Crystal; Symmetry; Case; Functional; Specific surface energy [J/m^2]
Cs2TlSb7; P-1; (1-10) surface; r2SCAN+rVV10; 0.1